Calculated properties

[DFT-HSE06] tetragonal LaY3O4F4 (I4mm, no. 107) (remark: doubtful: it includes the strain energy of another functional's geometry): mixing energy relative to YOF and LaOF in the P4/nmm structure = 18.86 meV atom⁻¹